Calculated properties

formula	space group	case	theory	remark	result
monoclinic HfO₂	-	oxygen–tungsten defect pair (Oᵢ–W_Hf), charge -1, spin 1/2, about C1 symmetry, nucleus: O with 1 W at 2.01 Å, 2 Hf at 2.14 to 2.22 Å and 1 O at 2.26 Å, part of the defect, 2.01 Å from the atom with the most spin	PBEsol on HSE06 geometries	-	isotropic hyperfine interaction with the oxygen-17 nucleus -2.98 MHz; ¹⁷O anisotropic hfi parameter (A∥ − a)/2 -6.49 MHz; ¹⁷O quadrupolar coupling constant CQ -3.22 MHz; N↑ − N↓ in the atom's Voronoi cell 0.041 electrons
sapphire (Al₂O₃)	-	silicon–gallium defect pair (SiAl–GaAl), charge 0, spin 1/2, about C3 symmetry, nucleus: O with 4 Al at 1.86 to 2.00 Å, 3.09 Å from the atom with the most spin, mean of 3 alike	hybrid DFT (HSE06)	this charge is never the stable one	isotropic hyperfine interaction with the oxygen-17 nucleus -7.50 MHz; ¹⁷O anisotropic hfi parameter (A∥ − a)/2 -0.61 MHz; ¹⁷O quadrupolar coupling constant CQ 2.26 MHz; electric field gradient asymmetry parameter 0.43; N↑ − N↓ in the atom's Voronoi cell 0.007 electrons; s contribution to the site's PAW-sphere spin magnetisation 0.001 electrons
monoclinic ZrO₂	P2₁/c, No. 14	scandium–nitrogen defect pair (ScZr–NO), charge -1, spin 1/2, on the O site with 4 Zr at a mean 2.21 Å, about C1 symmetry, nucleus: O with 4 Zr at 2.14 to 2.32 Å, 2.63 Å from the atom with the most spin	DD-PBE0 on HSE06 geometries	this charge is never the stable one	isotropic hyperfine interaction with the oxygen-17 nucleus -10.0 MHz; ¹⁷O anisotropic hfi parameter (A∥ − a)/2 -4.38 MHz; ¹⁷O quadrupolar coupling constant CQ -0.71 MHz; N↑ − N↓ in the atom's Voronoi cell 0.025 electrons
ordered Hf₀.₅Zr₀.₅O₂	Pc, No. 7	yttrium–aluminum defect pair (YHf–AlZr), polar orthorhombic phase, Hf and Zr in alternate (001) planes, charge -1, spin 1/2, about C1 symmetry, nucleus: O with 1 Al at 1.92 Å, 1 Zr at 2.40 Å and 1 Y at 2.43 Å, with the most spin	DD-PBE0 on HSE06 geometries	this charge is never the stable one	isotropic hyperfine interaction with the oxygen-17 nucleus -45.0 MHz; ¹⁷O anisotropic hfi parameter (A∥ − a)/2 -121 MHz; ¹⁷O quadrupolar coupling constant CQ -13.2 MHz; N↑ − N↓ in the atom's Voronoi cell 0.797 electrons